| Crystal | Space group | Theory | CIELAB lightness | CIELAB a* (+ red, − green) | CIELAB b* | CIELAB chroma |
|---|---|---|---|---|---|---|
| YAu3In | Pmmn | r2SCAN meta-GGA | 81 | 2 | 6 | 6 |
| ZrPt9Zn2 | P4/mmm | r2SCAN meta-GGA | 83 | -4 | -4 | 6 |
| Sc3Co2Ge3 | Cmcm | r2SCAN meta-GGA | 73 | 3 | 2 | 4 |
| Ba3AgIn2 | Cmmm | r2SCAN meta-GGA | 79 | -1 | 1 | 1 |
| Nb10Ga3Sn3 | Fmm2 | r2SCAN meta-GGA | 78 | 0.00 | 2 | 2 |
| CrB-type YGe | - | r2SCAN meta-GGA | 70 | -2 | -4 | 5 |
| Sr2Pd4Zn3Al | P-4m2 | r2SCAN meta-GGA | 86 | -3 | 11 | 11 |
| SrCaLa2Rh | P4/mmm | r2SCAN meta-GGA | 79 | -1 | 8 | 8 |